Calculated properties

Crystal & System & Functional & Shortest N-Ir distance (adsorbate N, surface Ir) [Å] & N-H bond length of the adsorbed species [Å] & N-N bond length of the adsorbed species [Å] \\
\hline
NH$_2$NH/Ir(211) (methylcyclopentadienyl precoverage 1.6 nm⁻²) & 1.82 nm² cell & rev-vdW-DF2 & 2.01 & 1.03 & 1.45 \\